We ran SevenNet-l3i5 (machine-learned potential) on rhombohedral MgZn3Si4N8 (space group No. 166) and found that its elastic stiffness constant C44 is 27.31 GPa, its max. Γ phonon freq. (computed cell) is 762.6 cm⁻¹, its energy of mixing ΔE_mix (reference states: ZnSiN2 and MgSiN2, both in space group R-3m) is -9.805 meV/atom and its Poisson's ratio (Hill) is 0.355.